Calculated properties

Crystal; Space group; System; Functional; Result
ordered Sn0.25Si0.25Ge0.5; I-42d; [001] axis strained uniaxially by +1%; PBE; "lattice constant a 5.891 Å; lattice constant c 11.84 Å; density 4.723 g/cm³; mean distance to the nearest neighbour 2.503 Å; shortest distance from Ge to its first shell of neighbours 2.447 Å; longest distance from Ge to its first shell of neighbours 2.672 Å"
ordered Sn0.5Ge0.125Si0.375; Pm; -; PBE; "lattice constant a 7.460 Å; lattice constant b 4.289 Å; lattice constant c 7.520 Å; density 4.624 g/cm³; mean distance to the nearest neighbour 2.568 Å; β of the conventional cell 109.5 °"
Co2Ni2Nb2O9; P-3c1; -; PBE+U; "lattice constant a 5.193 Å; lattice constant c 14.22 Å"
ordered Hf0.5Zr0.5O2; Cmmm; [001] axis strained uniaxially by -1.6%; PBEsol; "lattice constant a 6.864 Å; lattice constant b 6.878 Å; lattice constant c 3.169 Å; density 7.408 g/cm³; mean distance to the nearest neighbour 2.076 Å; shortest distance from O to its first shell of neighbours 2.071 Å"